{"compound": "GeSiC", "space_group": "P1", "system": "neutral Ge vacancy (site 1 of 4), 48-atom cell, from the pure elements", "method": "optPBE-vdW", "remark": "doubtful: it includes the strain energy of another functional's geometry", "formation energy E_f [eV]": -1.17}
{"compound": "ordered GaP0.5As0.5", "space_group": "P-4m2, #115", "system": "neutral Ga vacancy (next to 4 P), 32-atom cell, from the pure elements", "method": "PET-OMat-S (machine-learned potential)", "formation energy E_f [eV]": 3.92}
{"compound": "K2PdH6", "space_group": "Fm-3m, #225", "method": "hybrid DFT (HSE06)", "volume per atom [Å³ per atom]": 15.3}
{"compound": "Hf4Ti2Al3C3", "space_group": "C2/c", "system": "N substituting for C (site 2 of 2), 1 in 6", "method": "DFT (r2SCAN)", "length of lattice vector a [Å]": 9.570, "cell length b [Å]": 5.526, "c-axis length [Å]": 14.39, "⟨d⟩ from the doped site to its 6 NNs [Å]": 2.199, "relative change in volume per atom [%]": -0.909}
{"compound": "Ag2Te2Se", "space_group": "C2/m", "system": "(100) surface, 13.8 Å film", "method": "HISS", "computed E_gap [eV]": 0.00}
{"compound": "Co2PtCu5", "space_group": "Cmmm, #65", "system": "neutral C interstitial, 32-atom cell, from the pure elements", "method": "MACE-MPA-0 (machine-learned potential)", "formation energy E_f [eV]": 0.88}
{"compound": "CrVO4-type aluminium phosphate", "system": "neutral Al vacancy, 48-atom cell", "method": "DFT (r2SCAN)", "net spin magnetic moment per cell [μB]": 2.967, "largest atomic spin magnetic moment [μB]": 0.563}
{"compound": "Cr3Si-type Mo3Pt", "method": "hybrid DFT (HSE06)", "mean density of states in a window of roughly ±0.4 eV centred on EF [states/eV per atom]": 0.821}
{"compound": "MgSb2", "space_group": "Cmce, #64", "method": "DFT (PBEsol)", "remark": "doubtful", "mean density of states in a window of roughly ±0.4 eV centred on EF [states/eV per atom]": 0.229}
{"compound": "Sn7Ge3Si4", "space_group": "P1, #1", "method": "hybrid DFT (HSE06)", "mean density of states in a window of roughly ±0.4 eV centred on EF [states/eV per atom]": 0.114}
{"compound": "RbNaMgCdBi2", "space_group": "Pmm2", "method": "SCAN", "E_mix (ref. RbNaMg2Bi2 and RbNaCd2Bi2, both P4mm) [meV atom⁻¹]": -11.79}
{"compound": "ordered CdS0.75Te0.25", "space_group": "Cm, #8", "method": "PET-MAD-S 1.6 (machine-learned potential)", "enthalpy of formation [eV atom⁻¹]": -0.73}